{"formula": "LaIrGe(001) slab", "sg": "P2_13", "case": "film thickness 6.5 Å", "xc": "vdW-DF2", "average DOS within approximately ±0.2 eV of the Fermi level [states/eV per atom]": 0.722}
{"formula": "RuFeSi(100) slab", "sg": "Cmcm", "case": "film thickness 3.8 Å", "xc": "DFT-LDA", "remark": "doubtful", "average DOS within approximately ±0.2 eV of the Fermi level [states/eV per atom]": 1.366}